| Crystal | Space group | Method | Highest polar longitudinal optical phonon frequency [cm⁻¹] |
|---|---|---|---|
| Li4Zn(NH2)6 | C2221, No. 20 | DFT-r2SCAN | 3508 |